Calculated properties

PBE+U run on Mn3LiF7 in C2/c, no. 15 finished: net moment = 0.0 μB/atom
LAK run on Pt4Co2Ge3 in Amm2 finished: net moment = 0.3 μB/atom
DFT (LDA) run on AuNi3 in Fm-3m, no. 225 finished: net moment = 0.3 μB/atom; vs lab value: Ni0.75Au0.25 (alloy, Fm-3m): saturation moment per atom = 0.32 μB (quenched solid solution, from saturation magnetisation extrapolated to 0 K)
PBE+D3(BJ) run on VTiS4 in P-3m1, no. 164, with the lattice vectors of TiSnS4 finished: net moment = 0.2 μB/atom